Calculated properties

Task: estimate the r2SCAN, without spin-orbit coupling, at 300 K result for PbZn15Ge16O48 in #146.
Answer: density-of-states mass of the electrons 0.35 mₑ and density-of-states mass of the holes 10.17 mₑ

Task: estimate the r2SCAN+rVV10 result for Cu2MgSiSe4 in Pmn21.
Answer: density-of-states mass of the electrons 0.18 mₑ, density-of-states mass of the holes 1.18 mₑ, electrons' least distance to the next band, among the states near their edge 0.53 eV, electron mass in the lightest direction 0.17 mₑ, electron mass in the heaviest direction 0.20 mₑ and distance from the electrons' edge to the other spin's 0.00 eV

Q: What does r2SCAN+rVV10 give for wolframite-type ScNbO4 in P2/c?
A: The density-of-states mass of the electrons is 2.28 mₑ, the density-of-states mass of the holes is 5.65 mₑ, the electrons' least distance to the next band, among the states near their edge is 0.09 eV, the electron mass in the lightest direction is 1.89 mₑ, the electron mass in the heaviest direction is 2.81 mₑ and the distance from the electrons' edge to the other spin's is 0.00 eV.

Q: What does r2SCAN+rVV10 give for Ag2ZnAlF7 weberite?
A: The density-of-states mass of the electrons is 0.53 mₑ, the density-of-states mass of the holes is 20.42 mₑ, the electrons' least distance to the next band, among the states near their edge is 3.35 eV, the electron mass in the lightest direction is 0.53 mₑ, the electron mass in the heaviest direction is 0.54 mₑ and the distance from the electrons' edge to the other spin's is 0.00 eV.

Q: What does r2SCAN, without spin-orbit coupling, at 300 K give for Zn2Al2O5 in R3m?
A: The density-of-states mass of the electrons is 0.34 mₑ and the density-of-states mass of the holes is 5.94 mₑ.

Task: estimate the r²SCAN result for AgInSiS4 in #82.
Answer: density-of-states mass of the electrons 0.29 mₑ, density-of-states mass of the holes 2.52 mₑ, electrons' least distance to the next band, among the states near their edge 1.50 eV, electron mass in the lightest direction 0.27 mₑ, electron mass in the heaviest direction 0.37 mₑ and distance from the electrons' edge to the other spin's 0.00 eV

Q: What does r2SCAN+rVV10 give for Mg3TeO6 in #148?
A: The density-of-states mass of the electrons is 0.44 mₑ, the density-of-states mass of the holes is 12.74 mₑ, the electrons' least distance to the next band, among the states near their edge is 1.55 eV, the electron mass in the lightest direction is 0.44 mₑ, the electron mass in the heaviest direction is 0.49 mₑ and the distance from the electrons' edge to the other spin's is 0.00 eV.

Q: What does r²SCAN give for MgHgZn2S4 in I-42m?
A: The density-of-states mass of the electrons is 0.21 mₑ, the density-of-states mass of the holes is 2.03 mₑ, the electrons' least distance to the next band, among the states near their edge is 1.79 eV, the electron mass in the lightest direction is 0.22 mₑ, the electron mass in the heaviest direction is 0.23 mₑ and the distance from the electrons' edge to the other spin's is 0.00 eV.